* CaFeIrC$_{2}$ in Cm: r2SCAN meta-GGA η$_{Q}$(Fe) 0.65
* MoFe$_{3}$Pt$_{12}$ in P4/mmm: r2SCAN meta-GGA η$_{Q}$(Mo) 0.17
* MoCr2Ir5 in Fmm2: r2SCAN meta-GGA η$_{Q}$(Mo) 0.22
* NiIr$_{2}$F$_{8}$ in C2/m: r2SCAN+U η$_{Q}$(Ni) 0.07, iridium electric field gradient (V$_{zz}$) -25.7 ×10²¹ V/m², η$_{Q}$(Ir) 0.76
* Na$_{3}$Ag$_{3}$HgF$_{8}$ in R$\bar{3}$m: r2SCAN meta-GGA η$_{Q}$(Na) 0.10
* LaYAgAu in Amm2: r2SCAN meta-GGA η$_{Q}$(La) 0.06
* Zr$_{2}$OsSi$_{2}$ in P4/mbm: r2SCAN meta-GGA η$_{Q}$(Zr) 0.22, osmium electric field gradient (V$_{zz}$) 0.15 ×10²¹ V/m², η$_{Q}$(Os) 0.00
* NbMnNiIr in Pmmm: r2SCAN meta-GGA η$_{Q}$(Ni) 0.15
* Ba$_{2}$AgOsO$_{6}$ in I4/m: r2SCAN meta-GGA η$_{Q}$(Ag) 0.56
* Li$_{2}$HgZnF$_{8}$ in C2/m: r2SCAN meta-GGA η$_{Q}$(Li) 0.64, mercury electric field gradient (V$_{zz}$) -7.45 ×10²¹ V/m², η$_{Q}$(Hg) 0.50
* Y$_{2}$NiIrSi$_{4}$ in Amm2: r2SCAN meta-GGA η$_{Q}$(Ni) 0.31, iridium electric field gradient (V$_{zz}$) 3.25 ×10²¹ V/m², η$_{Q}$(Ir) 0.68
* SrCaAu$_{2}$Ge$_{2}$ in P$\bar{3}$m1: r2SCAN meta-GGA η$_{Q}$(Au) 0.00, magnitude of the Au quadrupole coupling constant 442 MHz, highest-frequency Au NQR line 221 MHz, germanium electric field gradient (V$_{zz}$) 1.96 ×10²¹ V/m², magnitude of the Ge quadrupole coupling constant 9.28 MHz